{"formula": "orthorhombic Hf0.5Zr0.5O2 between TiN(111) electrodes with 5.6 more O per nm²", "case": "Ti atom (bonded to 3 N at 1.99 to 2.08 Å, 2 O at 2.17 to 2.27 Å and 1 Cl at 2.45 Å; bonded to the added Cl; in the electrode's outer plane that the polarization points towards) at interstitial Cl (1.5 Å into the orthorhombic Hf0.5Zr0.5O2 from the electrode's outer plane that the polarization points towards) in a stack", "xc": "LAK ΔSCF on r2SCAN geometries", "remark": "atoms' shifts narrowly missed their lab check; one small model of the interface; the oxide has a head-to-head domain wall; includes a wider rearrangement of the stack; atoms move off their sites", "Ti 2p3/2 XPS peak position in binding energy (E_F = 0, calibrated to one measured peak) [eV]": 454.44, "Ti 2p CLS vs. the average BE in the defect-free electrode interior [eV]": -0.59}
{"formula": "Ga-Zn-O in the amorphous phase (Ga:Zn at. ratio 1:1)", "case": "O atom (bonded to 2 Ga and 1 Zn at 1.82 to 2.06 Å), quenched, defect-free, sample ID 3", "xc": "LAK on r2SCAN geometries", "remark": "such values missed their lab check; a learned potential made the glass", "¹⁷O quadrupolar coupling constant C_Q [MHz]": 4.94}